| Crystal | System | Method | Remark | Result |
|---|---|---|---|---|
| unsupported 5-cation-layer Hf0.5Zr0.5O2 (210) slab cleaved from the antipolar Pbca phase | indices defined for lattice constants 10.0, 5.2, 5.1 Å, hafnium and zirconium occupying alternate planes, nothing adsorbed | r2SCAN+rVV10 | not checked against measurements | mean d(M–O_2c) on the lower-E_vac face 2.00 angstrom; average Bader charge of 2-fold cation-coordinated oxygen at the lower-vacuum-level surface -1.25 e; mean d(M–O_3c) on the lower-E_vac face 2.11 angstrom; average Bader charge of 3-fold cation-coordinated oxygen at the lower-vacuum-level surface -1.32 e |
| wz-AlN with a cation-site Sc concentration of 8.33% | (0001) film under +1% biaxial strain, one quasirandom Al44Sc4N48 supercell, lowest of the unconstrained polarization-reversal paths found, 48 f.u. reversed | r2SCAN+rVV10 | not checked against measurements | barrier height for polarization switching 80.0 meV per formula unit |
| Σ3 [1-10](112) symmetric tilt grain boundary in RhAl of CsCl type, doped with C on an interstitial site | one segregated atom for every 0.87 nm² of boundary | r2SCAN meta-GGA | not checked against measurements | free-surface minus interface segregation energy per solute atom (Rice-Wang, negative = embrittling), with the most stable site on either fracture surface -1.07 eV; ΔW_sep (solute at its lowest-energy fracture-surface site) -0.20 J/m²; ΔE_seg,surf vs interstitial site in bulk RhAl, most stable site on either fracture surface, negative if bound -3.12 eV |
| clean ruthenium (0001) surface | inhibitor layer of (diethylamino)trimethylsilane (bound by SiMe3(NEt2) → SiC7H18N* + ½ H2), slab cell with a surface area of 1.57 nm² | RPBE//r2SCAN+rVV10 | r2SCAN+rVV10 missed its lab check on layers' densities and losses | coverage-dependent reaction energy per added molecule (1.3 to 1.9 molecules per nm²) 1.29 eV |